First-principles data

formula & symmetry & case & functional & remark & result \\
\hline
hexagonal Ga$_2$S$_3$ & - & selenium incorporated on the sulfur sublattice (site 1 of 3), 1 in 18 & PET-OMat-S+D3(BJ) (machine-learned potential) & - & ΔE$_{sub}$ 0.39 eV \\
AgBiSTe & P4/nmm & - & DFT (r2SCAN) & - & near-Fermi-level density of states (DOS, window half-width ≈ 0.2 eV) 0.103 states/eV per atom \\
BaMn2PAs & I4mm & - & BEEF-vdW & doubtful: the cells may be in different spin or electronic states, so their differences needn't come from the stated change & near-Fermi-level density of states (DOS, window half-width ≈ 0.4 eV) 0.711 states/eV per atom \\
monoclinic Mg$_3$HfIn$_4$ & C2/m, monoclinic & tin incorporated on the indium sublattice, 1 in 16 & vdW-DF-cx & doubtful: it includes the strain energy of another functional's geometry & ΔE$_{sub}$ -0.09 eV \\
orthorhombic BaCoSi$_2$ & Pmmn, orthorhombic & - & PBEsol+DMFT & - & largest long-lived d-shell local moment in the paramagnetic state 0.092 Bohr magnetons; largest instantaneous d-electron local moment 1.329 Bohr magnetons; quasi-particle mass in units of the bare band mass 1.163 \\
Cu2ZnSnSe4 & I-42m & Cr substituting for Cu, 1 in 8 & DFT (PBEsol) & - & ΔE$_{sub}$ 0.93 eV \\
tetragonal ZrTa$_3$C$_4$ & I4/mmm, tetragonal & - & HISS & - & near-Fermi-level density of states (DOS, window half-width ≈ 0.4 eV) 0.231 states/eV per atom \\
Hf3Zr4VN8 & R-3m & neutral Zr vacancy (site 2 of 2), 32-atom cell, from the pure elements & DFT (PBEsol) & - & E$_{form}$ 2.40 eV \\
cubic PtAg$_3$ & Pm$\bar{3}$m, cubic & bismuth incorporated on the silver sublattice, 1 in 24 & hybrid DFT (HSE06) & - & near-Fermi-level density of states (DOS, window half-width ≈ 0.4 eV) 0.217 states/eV per atom \\
tetragonal HfRhNiZn & I$\bar{4}$m2, tetragonal & (100)-oriented surface, 10.1 Å film & hybrid DFT (HSE06) & doubtful: it includes the strain energy of another functional's geometry & γ$_{surf}$ 2.04 J/m^2 \\
NbNiSn & F-43m & (110) surface, 6.3 Å film & mBEEF & - & near-Fermi-level density of states (DOS, window half-width ≈ 0.2 eV) 0.568 states/eV per atom \\
PbTiO3 & P21/m & neutral Pb vacancy, 30-atom cell & TPSSh & - & theoretical largest gap near E$_F$ 1.944 eV; theoretical energy of the lowest unoccupied state relative to the highest occupied state 1.944 eV \\